[DD-PBE0 on HSE06 geometries] hexagonal boron nitride, pair made of substitutional C on the N site and substitutional Be on the B site, at the measured lattice, charge +1, spin 1/2, about Cs symmetry, nucleus: B with 3 N at 1.44 to 1.46 Å, 1.46 Å from the atom with the most spin, mean of 2 alike, the higher in isotropic coupling's size of 2 such: isotropic ¹¹B hyperfine coupling a = -12.9 MHz, axial ¹¹B hyperfine coupling b (A∥ = a + 2b) = 3.42 MHz, quadrupole coupling eQVzz/h of ¹¹B = 3.81 MHz, net spin on the atom (in its Voronoi cell) = 0.002 electrons